DFT results

compound	symmetry	functional	density [g/cm³]	energy above competing phases [meV/atom]	cohesive energy [eV/atom]	states at Fermi level [per eV per atom]
CuFeVSe₄	Imma	r²SCAN+rVV10	5.95	49	4.08	0.36